{"formula": "intermetallic Sc4Ir2In", "sg": "R-3m", "case": "point defect V_In^0, 49-atom cell, μi = μi(pure element)", "xc": "r2SCAN+SOC", "defect formation energy [eV]": 1.43}
{"formula": "intermetallic YAuBi2", "sg": "C2/m", "case": "point defect V_Au^0, 32-atom cell, μi = μi(pure element)", "xc": "HSE06 hybrid DFT", "remark": "doubtful: it includes the strain energy of another functional's geometry", "defect formation energy [eV]": 0.48}
{"formula": "intermetallic Pd2Au5Zn", "sg": "Pbam", "case": "point defect Au_Pd^0, 32-atom cell, μi = μi(pure element)", "xc": "MACE-MPA-0 (machine-learned potential)", "defect formation energy [eV]": 0.43}
{"formula": "intermetallic V5RuGa2", "sg": "P-4m2", "case": "point defect O_i^0, 32-atom cell, μi = μi(pure element)", "xc": "BEEF-vdW", "remark": "doubtful: it includes the strain energy of another functional's geometry", "defect formation energy [eV]": -1.86}
{"formula": "barium magnesium tin antimonide (Ba2Mg4Sn3Sb)", "sg": "P-4m2", "case": "point defect Ar_i^0, 30-atom cell, μi = μi(pure element)", "xc": "HSE06 hybrid DFT", "remark": "doubtful: it includes the strain energy of another functional's geometry", "defect formation energy [eV]": 3.81}
{"formula": "Sc4PAsSb2", "sg": "P2/m", "case": "point defect As_i^0, 32-atom cell, μi = μi(pure element)", "xc": "r2SCAN meta-GGA", "defect formation energy [eV]": 2.44}
{"formula": "intermetallic La4Pt3Zn", "sg": "Pmm2", "case": "point defect V_La^0 (next to 3 Pt and 4 Zn), 32-atom cell, μi = μi(pure element)", "xc": "SOGGA", "remark": "doubtful: it includes the strain energy of another functional's geometry", "defect formation energy [eV]": 2.94}
{"formula": "yttrium silver tungsten oxide (YAgW2O8)", "sg": "C2/m", "case": "point defect V_W^0 (4-fold site), 24-atom cell, μi = μi(pure element)", "xc": "r2SCAN meta-GGA", "defect formation energy [eV]": 16.69}
{"formula": "BeTi", "sg": "Pm-3m", "case": "neutral Ti vacancy, 64-atom cell, Be-rich", "xc": "r2SCAN+D3(BJ)-ATM", "remark": "doubtful", "defect formation energy [eV]": 2.63}
{"formula": "tetragonal NbSrO3", "case": "point defect H_i^0, 30-atom cell, μi = μi(pure element)", "xc": "HSE06 hybrid DFT", "remark": "doubtful: it includes the strain energy of another functional's geometry", "defect formation energy [eV]": 1.02}
{"formula": "Sb4Te2Se", "sg": "C2/m", "case": "point defect V_Sb^0 (site 4 of 4), 42-atom cell, μi = μi(pure element)", "xc": "N12", "remark": "doubtful: it includes the strain energy of another functional's geometry", "defect formation energy [eV]": 1.47}
{"formula": "Mg4Sc5Al", "sg": "P4/mmm", "case": "neutral Al-on-Mg antisite (8-fold site), 40-atom cell, from the pure elements", "xc": "r2SCAN+rVV10", "defect formation energy [eV]": -1.04}
{"formula": "Ga2InPAs2", "sg": "P3m1", "case": "point defect V_In^0 (site 1 of 2), 36-atom cell, μi = μi(pure element)", "xc": "r2SCAN+D4", "defect formation energy [eV]": 2.53}
{"formula": "CsBC4N4", "sg": "C2/c", "case": "neutral C vacancy, 40-atom cell, from the pure elements", "xc": "DFT (PBEsol)", "defect formation energy [eV]": 2.70}
{"formula": "intermetallic Au3Ag2In", "sg": "Pmmn", "case": "point defect V_Ag^0, 24-atom cell, μi = μi(pure element)", "xc": "HSE06 hybrid DFT", "remark": "doubtful: it includes the strain energy of another functional's geometry", "defect formation energy [eV]": 0.54}
{"formula": "zirconium titanium carbide (ZrTi5C6)", "sg": "P-3m1", "case": "point defect V_C^0 (site 2 of 3), 48-atom cell, μi = μi(pure element)", "xc": "DFT-LDA", "remark": "doubtful: it includes the strain energy of another functional's geometry", "defect formation energy [eV]": 1.00}
{"formula": "intermetallic Ba5Sr5Mg2", "sg": "C2/m", "case": "point defect V_Mg^0, 36-atom cell, μi = μi(pure element)", "xc": "r2SCAN meta-GGA", "defect formation energy [eV]": 0.62}
{"formula": "magnesium lead sulfide (MgPb3S4)", "sg": "R-3m", "case": "point defect Mg_S^0 (next to 3 Mg and 3 Pb), 32-atom cell, μi = μi(pure element)", "xc": "r2SCAN meta-GGA", "defect formation energy [eV]": 3.91}
{"formula": "tantalum niobium oxide (TaNbO5)", "sg": "C2", "case": "point defect Ta_Nb^0, 28-atom cell, μi = μi(pure element)", "xc": "MACE-MPA-0 (machine-learned potential)", "defect formation energy [eV]": -1.06}
{"formula": "intermetallic MnPt9Sn2", "sg": "P4/mmm", "case": "point defect V_Sn^0, 24-atom cell, μi = μi(pure element)", "xc": "r2SCAN+rVV10", "remark": "doubtful: it includes the strain energy of another functional's geometry", "defect formation energy [eV]": 2.99}
{"formula": "Al3Ga2PAs4", "sg": "R3m", "case": "point defect As_P^0, 70-atom cell, μi = μi(pure element)", "xc": "WC", "remark": "doubtful: it includes the strain energy of another functional's geometry", "defect formation energy [eV]": 0.14}
{"formula": "VTi3Si2Ge2", "sg": "Pmmm", "case": "neutral vanadium antisite on the Ti site (site 2 of 3), 32-atom cell, μi = μi(pure element)", "xc": "HSE06 hybrid DFT", "remark": "doubtful: it includes the strain energy of another functional's geometry", "defect formation energy [eV]": 0.64}
{"formula": "bismuth iodide (BiI)", "sg": "P-1", "case": "point defect V_Bi^0 (site 4 of 4), 32-atom host supercell, Bi-rich regime", "xc": "DFT-LDA", "remark": "doubtful: it includes the strain energy of another functional's geometry", "defect formation energy [eV]": 1.40}
{"formula": "yttrium scandium hafnium phosphide (YScHf2P4)", "sg": "P2/m", "case": "point defect V_Sc^0, 32-atom cell, μi = μi(pure element)", "xc": "MACE-MPA-0 (machine-learned potential)", "defect formation energy [eV]": 3.36}